* CuPdP2O7 [Cc]: r2SCAN+rVV10 shear modulus 38.2 GPa, Young's modulus 100 GPa
* Mg₃MoN₄ [Pmn2₁, no. 31], (010) surface plane: DFT (r2SCAN) surface energy 1.22 J/m2